Formula	System	Theory	Remark	Result
amorphous Ga-Zn oxide (Ga:Zn = 2:1)	Zn atom (bonded to 4 O and 1 H; to 4 O without the defect; 1.93 Å from the defect) at an O vacancy holding two H (charge 0; as two H on metals; the missing O was bonded to 2 Ga and 2 Zn; nearest metals Ga at 2.2 Å, Ga at 2.4 Å, Zn at 2.5 Å, Zn at 2.6 Å and Ga at 3.6 Å)	LAK on r²SCAN geometries	such values missed their lab check; a learned potential made the glass	zinc-67 quadrupolar coupling C_Q -16.2 MHz
amorphous In-Ga-Zn oxide (In:Ga:Zn = 1:1:4)	Zn atom (bonded to 4 O; 3.79 Å from the defect) at interstitial H (charge +1; as a hydroxyl; nearest metals Zn at 2.3 Å, Ga at 2.4 Å, Zn at 2.5 Å, Ga at 2.6 Å and Zn at 3.1 Å)	HSE06 on r²SCAN geometries	such values missed their lab check; a learned potential made the glass; includes a lasting rearrangement of the glass	zinc-67 quadrupolar coupling C_Q -20.8 MHz
amorphous Ga-Zn-O with Ga:Zn = 1:1	Zn atom (bonded to 4 O; 2.35 Å from the defect) at interstitial H (charge -1; as H on metal; nearest metals Zn at 1.7 Å, Zn at 1.8 Å, Zn at 2.3 Å, Zn at 2.4 Å and Zn at 2.7 Å)	HSE06 on r²SCAN geometries	such values missed their lab check; a learned potential made the glass; usually not the lowest form at this charge; includes a lasting rearrangement of the glass	zinc-67 quadrupolar coupling C_Q 26.0 MHz
amorphous In-Zn-O with In:Zn = 1:2	Zn atom (bonded to 5 O; 3.69 Å from the defect) at an O vacancy with one H 2.6 Å away (charge -1; as H on metal; the missing O was bonded to 2 In and 1 Zn; the metals nearest to the vacant site are Zn at 1.7 Å, In at 1.7 Å, In at 1.9 Å, In at 3.2 Å and Zn at 3.7 Å)	DFT (r2SCAN)	such values missed their lab check; a learned potential made the glass; metals trap two of the electrons, and in HSE06 such forms are almost never as stable as charge +1; the sign means little, as η is near 1	zinc-67 quadrupolar coupling C_Q 24.5 MHz; quadrupolar asymmetry parameter η<sub>Q</sub> 0.91
amorphous In-Zn-O with In:Zn = 1:1	Zn atom (bonded to 4 O; 2.29 Å from the defect) at an O vacancy (charge 0; the missing O was bonded to 2 In and 2 Zn; nearest metals Zn at 1.7 Å, In at 1.8 Å, In at 2.1 Å, Zn at 2.3 Å and Zn at 3.0 Å)	LAK on r²SCAN geometries	such values missed their lab check; a learned potential made the glass; the sign means little, as η is near 1	zinc-67 quadrupolar coupling C_Q 20.6 MHz
amorphous In-Zn-O with In:Zn = 1:3	Zn atom (bonded to 4 O; 3.08 Å from the defect) at an O vacancy with one H 2.5 Å away (charge -1; as H on metal; the missing O was bonded to 1 In and 3 Zn; the metals nearest to the vacant site are Zn at 1.5 Å, Zn at 1.7 Å, In at 2.1 Å, Zn at 2.1 Å and Zn at 3.1 Å)	DFT (r2SCAN)	such values missed their lab check; a learned potential made the glass; it may ionize in a larger cell; metals trap two of the electrons, and in HSE06 such forms are almost never as stable as charge +1	zinc-67 quadrupolar coupling C_Q -16.0 MHz; quadrupolar asymmetry parameter η<sub>Q</sub> 0.51
amorphous In-Zn oxide (In:Zn = 1:5)	Zn atom (bonded to 4 O at 1.94 to 2.04 Å) (the higher in coupling of 2 such), defect-free, quenched sample 3	LAK on r²SCAN geometries	such values missed their lab check; a learned potential made the glass	zinc-67 quadrupolar coupling C_Q 24.2 MHz
amorphous Ga-Zn oxide (Ga:Zn = 1:2)	Zn atom (neighbours O at 1.88, 1.92, 1.99 and 2.04 Å; nearest metal Zn at 2.94 Å; 2.89 Å from the defect) at an O vacancy (charge +2; the missing O was bonded to 1 Ga and 3 Zn; nearest metals Zn at 2.5 Å, Zn at 2.7 Å, Zn at 2.8 Å, Zn at 2.9 Å and Ga at 3.0 Å)	HSE06 on r²SCAN geometries	such values missed their lab check; a learned potential made the glass; includes a lasting rearrangement of the glass	zinc-67 quadrupolar coupling C_Q -22.4 MHz; quadrupolar asymmetry parameter η<sub>Q</sub> 0.52
amorphous indium gallium zinc oxide with an atomic ratio of In:Ga:Zn = 2:1:3	Zn atom (bonded to 4 O; 3.42 Å from the defect) at an O vacancy holding two H (charge +2; as one H on metal and a hydroxyl; the missing O was bonded to 4 In; nearest metals In at 2.2 Å, In at 2.2 Å, In at 2.5 Å, Zn at 3.0 Å and In at 3.1 Å)	LAK on r²SCAN geometries	such values missed their lab check; a learned potential made the glass; includes a lasting rearrangement of the glass	zinc-67 quadrupolar coupling C_Q 35.1 MHz
amorphous In-Zn oxide (In:Zn = 2:1)	Zn atom (bonded to 3 O; to 4 O without the defect; 2.39 Å from the defect) at an O vacancy with one H 3.1 Å away (charge -1; as H on metal; the missing O was bonded to 3 In; the metals nearest to the vacant site are In at 1.5 Å, In at 2.1 Å, In at 2.4 Å, Zn at 2.4 Å and In at 3.6 Å)	HSE06 on r²SCAN geometries	such values missed their lab check; a learned potential made the glass; it may ionize in a larger cell; metals trap two of the electrons, and in HSE06 such forms are almost never as stable as charge +1; includes a lasting rearrangement of the glass	zinc-67 quadrupolar coupling C_Q 46.5 MHz
amorphous Ga-Zn-O with Ga:Zn = 1:5	Zn atom (bonded to 4 O; 2.72 Å from the defect) at an O vacancy (charge 0; the missing O was bonded to 1 Ga and 2 Zn; nearest metals Zn at 1.6 Å, Zn at 1.6 Å, Ga at 2.4 Å, Zn at 2.7 Å and Zn at 2.8 Å)	DFT (r2SCAN)	such values missed their lab check; a learned potential made the glass	zinc-67 quadrupolar coupling C_Q -16.0 MHz; quadrupolar asymmetry parameter η<sub>Q</sub> 0.54
amorphous Ga-Zn-O with Ga:Zn = 5:1	Zn atom (bonded to 4 O; 3.54 Å from the defect) at an O vacancy with one H 2.1 Å away (charge -1; as H on metal; the missing O was bonded to 3 Ga; the metals nearest to the vacant site are Ga at 1.5 Å, Ga at 1.7 Å, Ga at 2.5 Å, Ga at 3.5 Å and Zn at 3.5 Å)	LAK on r²SCAN geometries	such values missed their lab check; a learned potential made the glass; metals trap two of the electrons; the sign means little, as η is near 1	zinc-67 quadrupolar coupling C_Q -20.4 MHz
amorphous indium gallium zinc oxide with an atomic ratio of In:Ga:Zn = 4:1:1	Zn atom (bonded to 4 O; to 5 O without the defect; 3.56 Å from the defect) at two interstitial H from a split H2 (charge 0; as one H on metal and a hydroxyl; the metals nearest to either H are In at 1.8 Å, In at 2.6 Å, In at 2.6 Å, In at 2.6 Å and In at 2.7 Å)	HSE06 on r²SCAN geometries	such values missed their lab check; a learned potential made the glass	zinc-67 quadrupolar coupling C_Q 51.4 MHz